Calculated properties

r2SCAN+rVV10 gives a lone Hf ad-atom on Ru(0001) (remark: this method missed its lab check on metal adatoms) an energy change on adsorbing an isolated atom on the surface (negative if bound) of -7.511 eV.
ωB97M-V/SMD//B3LYP-D4 with no outer waters gives aqueous [In(NH3)2(OH)(H2O)3]²⁺ (distorted octahedral, singlet) a highest occupied molecular orbital (HOMO) energy of -10.753 eV, a lowest unoccupied MO energy (orbital may be spatially diffuse) of 0.030 eV, an implicit-solvent free energy of solvation of -947.0 kJ mol⁻¹ and a molecular dipole moment referenced to the center of mass of 9.48 D.